First-principles data

[r²SCAN+U] ScCrTaO6 (space group P42nm): band-gap shift per unit pressure = 7.0 meV/GPa, theoretical volume deformation potential of the band gap a_V = -1.59 eV, logarithmic derivative of the magnetic moment with respect to volume = 0.83, bulk modulus = 226 GPa
[r²SCAN+U] Sr3CoPtO6 (space group C2/c, #15): band-gap shift per unit pressure = 5.7 meV/GPa, theoretical volume deformation potential of the band gap a_V = -0.69 eV, theoretical a_V (lowest direct gap) = -1.65 eV, logarithmic derivative of the magnetic moment with respect to volume = 0.00, bulk modulus = 121 GPa
[r²SCAN+U] TaVO4 (space group Cmmm): band-gap shift per unit pressure = -20.0 meV/GPa, theoretical volume deformation potential of the band gap a_V = 4.40 eV, theoretical a_V (lowest direct gap) = 1.64 eV, logarithmic derivative of the magnetic moment with respect to volume = 0.24, bulk modulus = 220 GPa
[r²SCAN+rVV10] C11H19NO4 (space group P1): band-gap shift per unit pressure = -21.9 meV/GPa, theoretical volume deformation potential of the band gap a_V = 0.25 eV, theoretical a_V (lowest direct gap) = 0.48 eV, bulk modulus = 11.3 GPa
[DFT (r2SCAN)] dicesium lithium chromicyanide (space group Fm-3m, #225): band-gap shift per unit pressure = -102 meV/GPa, theoretical volume deformation potential of the band gap a_V = 2.60 eV, theoretical a_V (lowest direct gap) = 2.24 eV, logarithmic derivative of the magnetic moment with respect to volume = -0.03, bulk modulus = 25.5 GPa
[DFT (r2SCAN)] PdTiF6 (space group R-3, #148): band-gap shift per unit pressure = -20.6 meV/GPa, theoretical volume deformation potential of the band gap a_V = 0.38 eV, theoretical a_V (lowest direct gap) = 0.46 eV, logarithmic derivative of the magnetic moment with respect to volume = -0.01, bulk modulus = 18.5 GPa
[DFT (r2SCAN)] orthorhombic potassium cyanide (space group Pmmn, #59): band-gap shift per unit pressure = -147 meV/GPa, theoretical volume deformation potential of the band gap a_V = 2.51 eV, theoretical a_V (lowest direct gap) = 1.57 eV, bulk modulus = 17.1 GPa; vs lab value: KCN (NaCl type, Fm-3m): bulk modulus = 14.3 GPa
[r²SCAN+rVV10] NH4HF2 (space group Pmna, #53): band-gap shift per unit pressure = 84.0 meV/GPa, theoretical volume deformation potential of the band gap a_V = -2.39 eV, theoretical a_V (lowest direct gap) = -2.91 eV, bulk modulus = 28.5 GPa
[DFT (r2SCAN)] LiMg4Ru2H13 (space group P63/mmc): band-gap shift per unit pressure = 15.8 meV/GPa, theoretical volume deformation potential of the band gap a_V = -1.05 eV, theoretical a_V (lowest direct gap) = -1.05 eV, bulk modulus = 66.5 GPa
[r²SCAN+rVV10] C21H21OP (space group R3, #146): band-gap shift per unit pressure = -136 meV/GPa, theoretical volume deformation potential of the band gap a_V = 1.57 eV, theoretical a_V (lowest direct gap) = 1.54 eV, bulk modulus = 11.5 GPa
[r²SCAN+U] Ba9Ca3La4Fe8O30 (space group P1, #1): band-gap shift per unit pressure = -15.4 meV/GPa, theoretical volume deformation potential of the band gap a_V = 1.52 eV, logarithmic derivative of the magnetic moment with respect to volume = 0.07, bulk modulus = 98.5 GPa
[DFT (r2SCAN)] NaLiZn3O4 (space group Cm, #8): band-gap shift per unit pressure = 28.9 meV/GPa, theoretical volume deformation potential of the band gap a_V = -2.73 eV, theoretical a_V (lowest direct gap) = -2.73 eV, bulk modulus = 94.4 GPa